{"compound": "Cl-terminated Si(110)", "system": "reaction GeCl2(g) + Cl* → GeCl3* (insertion in a surface bond) at a surface Si atom, 1.25 nm² cell", "method": "transition-state theory on HSE06-D3(BJ)//r²SCAN+rVV10 with a ωB97M-V cluster correction", "remark": "not checked against measurements; includes the strain of a crowded layer", "log10 r (r in s⁻¹ per free site), from the gas phase at 1 Torr and 400 °C": -13.1, "log10 r (r in s⁻¹ per free site), from the gas phase at 1 Torr and 600 °C": -9.8, "log10 r (r in s⁻¹ per free site), from the gas phase at 1 Torr and 800 °C": -7.6, "log10 r (r in s⁻¹ per free site), from the gas phase at 1 Torr and 1000 °C": -6.2, "log10 k (s⁻¹) for barrier crossing from the adsorbed state, 400 °C": -5.2, "log10 k (s⁻¹) for barrier crossing from the adsorbed state, 600 °C": -1.3}
{"compound": "non-crystalline SiO2 with free OH at an areal density of 1.4 nm⁻²", "system": "etch step (*O)3Si(OH) + HCl(g) → (*O)2SiCl(OH) + *OH (HCl breaking the Si-O back bond), at the Si that starts bonded to O at 1.62, O at 1.64, O at 1.64 and O at 1.66 Å, whose 1.66 Å bond breaks, 1.45 nm² cell", "method": "transition-state theory on HSE06-D3(BJ)//r²SCAN+rVV10", "remark": "r2SCAN+rVV10 missed its lab check on barriers; one patch of a glass that a learned potential made; one site of one small amorphous model; other bonds change too; the surface is metastable, as it has a lower form", "log₁₀ of the barrier-crossing rate (s⁻¹ per free site) from the gas phase at 25 °C and 1 Torr": -11.8, "log₁₀ of the barrier-crossing rate (s⁻¹ per free site) from the gas phase at 250 °C and 1 Torr": -5.9, "log₁₀ of the barrier-crossing rate (s⁻¹ per free site) from the gas phase at 600 °C and 1 Torr": -2.7, "log₁₀ of the surface reaction rate constant k (s⁻¹) from the adsorbed state at 25 °C": -9.3, "log₁₀ of the surface reaction rate constant k (s⁻¹) from the adsorbed state at 250 °C": -0.1, "log₁₀ of the surface reaction rate constant k (s⁻¹) from the adsorbed state at 600 °C": 4.7}